## SnCdHg2S4 [I-4]
HSEsol results
remark: doubtful: it includes the strain energy of another functional's geometry
formation energy referenced to the I-42m phases of SnHg3S4 and SnCd3S4: 0.866 meV atom⁻¹